compound	symmetry	case	theory	result
AlGaInAs₃	#9	same cell size and shape as InGaAlP₃	DFT (r2SCAN)	lowest ω_opt(Γ) (< 0 if imaginary) 43.67 cm⁻¹; direction-averaged optical dielectric constant 9.605; long-wavelength index of refraction (isotropic average) 3.099
Bi₃AuCo	#11	-	PET-OMat-S (machine-learned potential)	lowest ω_opt(Γ) (< 0 if imaginary) 29.06 cm⁻¹
Mg3BN3	P4/mmm	+1.2% shear strain between [110] and [001]	DFT (PBEsol)	lowest ω_opt(Γ) (< 0 if imaginary) 145.0 cm⁻¹; mean κ_lat (T = 300 K) 15.40 W/mK; lattice thermal conductivity κ⊥ (normal to c) at 300 K 17.61 W/mK; κL along the c axis at 300 K 10.98 W/mK; κl,avg (300 K, no isotope scattering) 15.84 W/mK
ZnMg₃STe₃	#160	same cell size and shape as Cd₃ZnSTe₃	DFT (PBEsol)	lowest ω_opt(Γ) (< 0 if imaginary) 31.42 cm⁻¹
HfTi2GeO8	Imm2	-	DFT (PBEsol)	lowest ω_opt(Γ) (< 0 if imaginary) -126.4 cm⁻¹
ordered SnS₁.₅Se₀.₅	#46	-	DFT (PBEsol)	lowest ω_opt(Γ) (< 0 if imaginary) 52.96 cm⁻¹; mean κ_lat (T = 300 K) 4.783 W/mK; κl,avg (300 K, no isotope scattering) 4.847 W/mK
Al₂Co₃W	#123	-0.75% (001) biaxial strain	DFT (r2SCAN)	lowest ω_opt(Γ) (< 0 if imaginary) 126.1 cm⁻¹
L12 Al₃Ti	#221	under +4.5% shear between [110] and [001]	PET-MAD-S 1.6 (machine-learned potential)	lowest ω_opt(Γ) (< 0 if imaginary) 263.5 cm⁻¹
Ti₂ZrB₆	#166	-	hybrid DFT (HSE06)	lowest ω_opt(Γ) (< 0 if imaginary) 296.8 cm⁻¹
InPdRuMg	#216	-1.6% (111) biaxial strain	DFT (PBEsol)	lowest ω_opt(Γ) (< 0 if imaginary) 157.3 cm⁻¹
LiNbO3-type TiZnO₃	#161	under uniaxial strain of -1.5% in the [0001] direction	DFT (PBEsol)	lowest ω_opt(Γ) (< 0 if imaginary) 122.5 cm⁻¹; direction-averaged optical dielectric constant 6.227; long-wavelength index of refraction (isotropic average) 2.495; linear birefringence (e-ray index minus o-ray index) -0.160
Zn₂CdSeTe₂	#3	under uniaxial strain of -1.2% in the [010] direction	DFT (PBEsol)	lowest ω_opt(Γ) (< 0 if imaginary) 23.34 cm⁻¹
GaTlSSe	#186	-	r2SCAN+D3(BJ)	lowest ω_opt(Γ) (< 0 if imaginary) 16.89 cm⁻¹
Hf₃MgP₄	#221	-	DFT (PBEsol)	lowest ω_opt(Γ) (< 0 if imaginary) 72.23 cm⁻¹
Zr2SiAsTe2	P-4m2	+2.25% biaxial strain in the (001) plane	rVV10	lowest ω_opt(Γ) (< 0 if imaginary) 64.06 cm⁻¹
L12 Pd₃Ti	-	-1% (001) biaxial strain	DFT (PBEsol)	lowest ω_opt(Γ) (< 0 if imaginary) 139.3 cm⁻¹
ZrBaSi₂O₇	#5	-	DFT (r2SCAN)	lowest ω_opt(Γ) (< 0 if imaginary) 37.72 cm⁻¹; direction-averaged optical dielectric constant 3.307; long-wavelength index of refraction (isotropic average) 1.819
In3Ga2P3As2	Imm2	+1% biaxial strain in the (001) plane	hybrid DFT (HSE06)	lowest ω_opt(Γ) (< 0 if imaginary) 54.02 cm⁻¹
PS₂	#5	-	PET-OMat-S+D3(BJ) (machine-learned potential)	lowest ω_opt(Γ) (< 0 if imaginary) 43.27 cm⁻¹
SnZnCa	#186	at 1 GPa	DFT-LDA	lowest ω_opt(Γ) (< 0 if imaginary) 94.39 cm⁻¹
Si4GeSn3	Cm	-1% uniaxial strain along [100]	DFT (r2SCAN)	lowest ω_opt(Γ) (< 0 if imaginary) 62.26 cm⁻¹
stannite-type SnHgCu₂Se₄	-	uniaxial [110] strain of +1.5%, laterally clamped	SevenNet-l3i5+D3(BJ) (machine-learned potential)	lowest ω_opt(Γ) (< 0 if imaginary) 31.57 cm⁻¹
SnMgPb₂Te₄	#166	-	MACE-MPA-0 (machine-learned potential)	lowest ω_opt(Γ) (< 0 if imaginary) 34.44 cm⁻¹
CoMgGe	#129	+1.5% (001) biaxial strain	DFT-LDA	lowest ω_opt(Γ) (< 0 if imaginary) 142.7 cm⁻¹